PBEsol run on SnGaAg₂Ba(100) slab in P4/nmm, 11.8 Å slab finished: workfunction = 3.6 eV
HSE06 run on ZrNiGe in P63mc, (10-10) surface, 14.1 Å film finished: workfunction = 4.8 eV